First-principles data

Formula	Space group	System	Theory	net spin moment [μB per atom]
dicobalt silicide	Fm3̄m, #225	(001) biaxial strain, ε = -1%	DFT-PBEsol	0.2